formula	system	theory	remark	result
NO2 adsorbed on the hydroxylated (0001) surface of α-Al2O3, with 15.3 bridging OH groups per nm²	coverage 0.73 per nm², intact	HSE06-D3//r²SCAN+rVV10	not checked against measurements	adsorption energy E_ads (negative = exothermic) -0.30 eV
SiBr3CH3 adsorbed on Si-terminated hexagonal MoSi2(10-11)	-	rev-vdW-DF2	this method missed its lab check	E_ads (negative if bound) -0.56 eV; formation energy w.r.t. CH4(g) + SiH4(g) + HBr(g) + H2(g) -2.80 eV
MoF6 on clean Si0.5Ge0.5(100), p(2×2) reconstruction with asymmetric (buckled) dimers	coverage 0.82 per nm², intact	RPBE-D3//r²SCAN+rVV10	the same calculation in r2SCAN+rVV10 missed its lab check; partly dissociated, with a bond stretched by over 18%; the gap nearly closes, so it's sensitive to the cell and method; one random arrangement of the alloy	adsorption energy E_ads (negative = exothermic) -1.84 eV
SiH2(NEt2)2 adsorbed on fluorinated wurtzite ZnO(10-10), with 11.9 F per nm²	coverage 0.50 per nm², intact	r²SCAN+rVV10	not checked against measurements; the surface is metastable, as it has a lower form; a bond of the surface opens	adsorption energy E_ads (negative = exothermic) -1.69 eV
CH4 adsorbed on H-terminated Si(100)-(2×1) with one H per dimer atom	coverage 0.85 per nm², intact	ωB97M-V//r²SCAN+rVV10	not checked against measurements	adsorption energy E_ads (negative = exothermic) -0.16 eV
SiH4 adsorbed on the clean Cu(110) surface	coverage 0.93 per nm², intact	rev-vdW-DF2	the same calculation in r2SCAN+rVV10 missed its lab check; at best metastable, as a reacted form is lower in r2SCAN+rVV10	adsorption energy E_ads (negative = exothermic) -0.64 eV
Ta(OMe)5 adsorbed on α-cristobalite SiO2(101) with 4.9 single silanols per nm²	coverage 0.61 per nm², intact	RPBE-D3//r²SCAN+rVV10	the same calculation in r2SCAN+rVV10 missed its lab check; counts from the monomer, though the vapour can be largely dimers	adsorption energy E_ads (negative = exothermic) -1.09 eV
surface-bound TiF4 on aluminum-terminated Al3Ti(110)	-	rev-vdW-DF2	this method missed its lab check	E_ads (negative if bound) -2.34 eV; E_f [reference phases: Ti(s), HF(g), H2(g)] -8.04 eV
NH3 adsorbed on bare zinc-blende ZnS(110)	coverage 0.82 per nm², intact	r²SCAN+rVV10	this method missed its lab check	adsorption energy E_ads (negative = exothermic) -1.30 eV
AlN(10-10) with one OH on each top Al and one H on each top N, with adsorbed SiH4	coverage 1.08 per nm², intact	ωB97M-V//r²SCAN+rVV10	not checked against measurements; the surface is metastable, as it has a lower form	adsorption energy E_ads (negative = exothermic) -0.34 eV
CO2 on O-precovered Mo(110) (6.2 O/nm²)	1.12 nm² cell	r²SCAN+rVV10//rev-vdW-DF2	the same calculation in rev-vdW-DF2 missed its lab check on clean surfaces	E_ads (negative if bound) -1.14 eV; E_ads − E_ads(clean surface), positive if weaker 0.64 eV
SiMe3Cl adsorbed on fluorinated rutile TiO2(110), with 5.2 terminal F and 5.2 bridging F per nm²	coverage 0.87 per nm², intact	rev-vdW-DF2//r²SCAN+rVV10	not checked against measurements; depends on the slab's thickness; the surface is metastable, as it has a lower form	adsorption energy E_ads (negative = exothermic) -0.30 eV